Computed values

Within r²SCAN, Se incorporated on the O sublattice in wurtzite beryllium oxide is found to have a nearest-neighbour distance d_NN of Se (neighbour: O), charge +2 of 1.93 Å, a distance of the Se atom from the lattice site, charge +2 of 0.28 Å, a nearest-neighbour distance d_NN of Se (neighbour: Be), charge +1 of 2.02 Å, a distance of the Se atom from the lattice site, charge +1 of 0.03 Å, a nearest-neighbour distance d_NN of Se (neighbour: Be), charge -2 of 1.99 Å and a distance of the Se atom from the lattice site, charge -2 of 0.20 Å.